Simulation summary

- La₆Ir₂Se₃S (space group C2/m): r2SCAN+rVV10 EFG tensor eigenvalue Vzz for S -0.60 ×10²¹ V/m², EFG asymmetry (S) 0.96, magnitude of the S quadrupole coupling constant 1.00 MHz, highest S NQR frequency 0.574 MHz
- Ir5InGa4 (space group P4/mmm): r2SCAN meta-GGA EFG tensor eigenvalue Vzz for In -5.75 ×10²¹ V/m², EFG asymmetry (In) 0.00, magnitude of the In quadrupole coupling constant 107 MHz, highest In NQR frequency 17.9 MHz
- CuRuO₃ (space group Im-3): r2SCAN+U EFG tensor eigenvalue Vzz for Ru -0.92 ×10²¹ V/m², EFG asymmetry (Ru) 0.00, magnitude of the Ru quadrupole coupling constant 10.2 MHz, highest Ru NQR frequency 3.07 MHz, EFG tensor eigenvalue Vzz for O -8.02 ×10²¹ V/m², EFG asymmetry (O) 0.46
- PbEu₂SnTe₄ (space group P4/mmm): r2SCAN+rVV10 EFG tensor eigenvalue Vzz for Pb 1.83 ×10²¹ V/m², EFG asymmetry (Pb) 0.05, EFG tensor eigenvalue Vzz for Eu 1.11 ×10²¹ V/m², EFG asymmetry (Eu) 0.03, magnitude of the Eu quadrupole coupling constant 24.1 MHz, highest Eu NQR frequency 7.24 MHz
- As2Se2Cl (space group P-1): r2SCAN+rVV10 EFG tensor eigenvalue Vzz for Cl 25.1 ×10²¹ V/m², EFG asymmetry (Cl) 0.06, magnitude of the Cl quadrupole coupling constant 49.6 MHz, highest Cl NQR frequency 24.8 MHz
- BaY2Se4 (space group Pnma): r2SCAN+rVV10 EFG tensor eigenvalue Vzz for Ba 2.54 ×10²¹ V/m², EFG asymmetry (Ba) 0.58, magnitude of the Ba quadrupole coupling constant 14.5 MHz, highest Ba NQR frequency 7.64 MHz
- Sn₃GeS₆ (space group P2₁/m): r2SCAN+rVV10 EFG tensor eigenvalue Vzz for Ge -8.27 ×10²¹ V/m², EFG asymmetry (Ge) 0.64, magnitude of the Ge quadrupole coupling constant 39.2 MHz, highest Ge NQR frequency 6.31 MHz
- GdBr₃·6H₂O (space group P2/c): r2SCAN+rVV10 EFG tensor eigenvalue Vzz for Gd -11.8 ×10²¹ V/m², EFG asymmetry (Gd) 0.62, magnitude of the Gd quadrupole coupling constant 361 MHz, highest Gd NQR frequency 192 MHz